Calculated properties

Calculations on the (111) surface of Y5Au2 [C2/c] with r²SCAN yield a work function of 2.79 eV.
Calculations on a tetragonal Fe3B(110) slab [I-4, tetragonal] with r²SCAN yield a work function of 4.23 eV.
Calculations on a hexagonal calcium aluminum silicide Ca2Al3Si(20-21) slab [P6/mmm, hexagonal] with r²SCAN yield a work function of 3.93 eV.
Calculations on the (210) surface of Y3Ni2Si2 [Pbcm] with r²SCAN yield a work function of 3.44 eV.
With r²SCAN, we obtain for a rhombohedral intermetallic Zr2NiAl3(01-15) slab [R-3m, rhombohedral] a work function of 3.93 eV.
Calculations on a trigonal intermetallic Mn2Ga3(01-11) slab [P-3m1, trigonal] with r²SCAN yield a work function of 4.13 eV.
With r²SCAN, we obtain for a tetragonal intermetallic Mn3Co4Al(100) slab [I4/mmm, tetragonal] a work function of 4.54 eV.
Calculations on the (201) surface of Ca5Ni3 [C2/m] (no spin) with r²SCAN yield a work function of 2.47 eV.
Calculations on the (11-22) surface of BiCo2O6 [P-31m] with r²SCAN yield a work function of 6.17 eV.
With r²SCAN, we obtain for an orthorhombic intermetallic CrGa4(110) slab [Pnnm, orthorhombic] a work function of 4.37 eV.
With r²SCAN, we obtain for a half-Heusler BiPdPr(100) slab a work function of 3.46 eV.
Calculations on a trigonal titanium tungsten phosphide TiWP2(10-10) slab [P-3m1, trigonal] with r²SCAN yield a work function of 4.64 eV.